Calculated properties

crystal & space group & method & remark & formation enthalpy [eV/atom] \\
\hline
hexagonal Mg2S3Zn & P6_3/mcm, No. 193 & PET-OMAD-S (machine-learned potential) & - & -1.20 \\
orthorhombic AsGeMgP & I2_12_12_1, No. 24 & WC & doubtful: it includes the strain energy of another functional's geometry & -0.27 \\
tetragonal CuPt2W & P4/mmm, No. 123 & SevenNet-l3i5 (machine-learned potential) & doubtful: it relaxed to a cell whose proportions differ from the given one's by over 8% & -0.26 \\
Sr2SnS3 & C2/c & HSE06 hybrid DFT & doubtful: it includes the strain energy of another functional's geometry & -1.67 \\
CsAgC2 & P42/mmc & DFT (PBEsol) & - & 0.42 \\
orthorhombic GaInP4Sb2 & Amm2, No. 38 & PET-OMat-S (machine-learned potential) & - & 0.05 \\
cubic Al3Sn & Pm-3m, No. 221 & vdW-DF2 & - & 0.22 \\
Mg3RhCu2 & P4/mmm & optPBE-vdW & - & -0.28 \\
hexagonal AsBeNa & P6_3/mmc, No. 194 & DFT-LDA & - & -0.40 \\
trigonal AuLa2 & P-3m1, No. 164 & DFT (PBEsol) & - & -0.34 \\
cubic AgSnZn & F-43m, No. 216 & rev-vdW-DF2 & - & 0.07 \\
W4Cu & I4/m & r2SCAN meta-GGA & - & 0.33 \\